Simulation summary

With r2SCAN, we obtain for erbium substituting for niobium (Er_{Nb}) in ferroelectric lithium metaniobate a nearest-neighbour Er–O distance, charge state 0 of 2.12 Å, an off-centre displacement of the Er atom at charge 0 of 0.10 Å, a nearest-neighbour Er–O distance, charge state -2 of 2.13 Å and an off-centre displacement of the Er atom at charge -2 of 0.03 Å. With HSE06, we obtain for Er on Ti's site in tetragonal PbTiO3 (P4mm) (remark: this charge state isn't settled) a nearest-neighbour Er–O distance, charge state +1 of 2.14 Å, an off-centre displacement of the Er atom at charge +1 of 0.06 Å, a nearest-neighbour Er–O distance, charge state -1 of 2.09 Å and an off-centre displacement of the Er atom at charge -1 of 0.08 Å. With HSE06, we obtain for erbium substituting for tungsten (Er_{W}) in monoclinic tungstia (P21/c) (remark: this charge state isn't settled) a nearest-neighbour Er–O distance, charge state +1 of 2.11 Å, an off-centre displacement of the Er atom at charge +1 of 0.20 Å, a nearest-neighbour Er–O distance, charge state 0 of 2.11 Å, an off-centre displacement of the Er atom at charge 0 of 0.44 Å, a nearest-neighbour Er–O distance, charge state -3 of 2.11 Å and an off-centre displacement of the Er atom at charge -3 of 0.08 Å.